Computed values

bare (110)-oriented Mo, band of the skeletal bend at B bonded to two F and Mo (the lower in wavenumber of 2 such; one mode per cell) at the reacting site before the step F* + BF2* → BF3 (earlier: BF3 dissociates at its bond to F), A_cell = 1.1 nm² by r2SCAN+rVV10 (remark: not checked against measurements) -> infrared band strength per cell for out-of-plane polarisation 0.2 km/mol